Simulation summary

crystal  system  functional  remark  solution energy (taking up bixbyite Sm2O3 and giving off monoclinic HfO2) [eV per Sm]
a free-standing (001) film of 6 cation layers cut from polar orthorhombic (Pca21) HfO2  polar axis c, 1×2 cell, with 2 × (OH⁻ added on the positive face and H⁺ added on the negative face), doped with 2 Sm for Hf and 1 O vacancy per 52 Å² cell, dopants in the middle layers  LDA on r2SCAN+rVV10 geometries  not checked against measurements; the doped film is only metastable  -0.177